Simulation summary

| Compound | Symmetry | Case | Theory | Remark | Surface energy [J m-2] |
|---|---|---|---|---|---|
| (110)-oriented IrVNbTi surface | F4̄3m | 6.5 Å film | SOGGA | doubtful: it includes the strain energy of another functional's geometry | 2.89 |
| (001)-oriented VNbB surface | I4/mmm | 19.5 Å film | HSE06 hybrid DFT | doubtful: it includes the strain energy of another functional's geometry | 3.33 |